| Compound | Symmetry | Case | Method | Remark | Result | experiment |
|---|---|---|---|---|---|---|
| brownmillerite-type Ca2Al2O5 | - | As-for-O substitution (site 1 of 3), 10% As doping | DFT (PBEsol) | - | calculated widest band gap in the vicinity of the Fermi level 1.605 eV; calculated electronic gap between occupied and empty levels 0.141 eV | - |
| (001)-oriented cubic V surface | Pm-3n, #223 | slab thickness = 6.5 Å | DFT (PBEsol) | - | γ_surf 2.88 J/m^2 | V (bcc, Im-3m): mean surface energy 2.5 J/m² |
| (010)-oriented monoclinic Ca2Pd2Ge surface | C2/c, #15 | slab thickness = 11.2 Å | rev-vdW-DF2 | - | D(E) averaged from about 0.2 eV below to about 0.2 eV above EF 0.517 states/eV per atom | - |
| LiLa2MoO6 | P21/c | neutral Li vacancy, 40-atom cell | HSE03 | - | calculated widest band gap in the vicinity of the Fermi level 2.162 eV; calculated electronic gap between occupied and empty levels 1.099 eV; total spin moment ms of the cell 3 μB; max. atomic spin moment ms 0.552 μB | - |
| (11-20)-oriented rhombohedral Na4AgCl5 surface | R-3m, #166 | slab thickness = 5.9 Å | DFT (r2SCAN) | - | conduction band minimum below the vacuum level 2.00 eV | - |
| monoclinic HfZr2Se3Te3 | Cm, #8 | 2D slab, 1 ML | r2SCAN+SOC | doubtful: it includes the strain energy of another functional's geometry | ΔEf -1.28 eV/atom | - |
| tetragonal Ba2Ti5O9 | P4/mmm, #123 | Sr-for-Ba substitution, 1 in every 4 substituted | DFT (r2SCAN) | - | ΔE_sub -0.08 eV | - |
| Ca4Sn2N | I41/amd | O substituting for N, 1 in 4 | hybrid DFT (HSE06) | - | ΔE_sub -3.43 eV | - |